Computed values

formula & symmetry & system & method & remark & result \\
\hline
low carnegieite (NaAlSiO$_{4}$) & - & vacant Na site (VNa), 4a site at (0.02, 0.05, 0) & DD-RSH-CAM & further charges may be stable & (0/-) level relative to the valence band maximum 2.93 eV; (0/-) level's depth below the conduction band minimum 6.75 eV \\
Al$_{4}$C$_{2}$SeS & I-4, #82 & hole trapped by its own lattice distortion & r2SCAN & no self-trapped carrier was found & E$_{trap}$ 0.00 eV \\
K$_{2}$FeP$_{2}$O$_{7}$(001) & P-42$_{1}$m, #113 & outermost layer 2 K, subsurface 2 O, from the bulk band edges & HSE06 & - & IP 2.87 eV \\
PtSeO3 & P21/m & - & r²SCAN+rVV10 & - & single-layer electron affinity 3.26 eV; overall nucleus-to-nucleus thickness of the 2D sheet 3.92 Å; interlayer spacing in the crystal 5.25 Å; shortest distance between atoms in adjacent layers 2.88 Å \\